Simulation summary

crystal  theory  bulk modulus of elasticity [GPa]  H<sub>2</sub>O binding energy (BE) [kJ/mol]
TON-type SiO2 with 10 CF2 bridges  r2SCAN-D4  50.6  32.3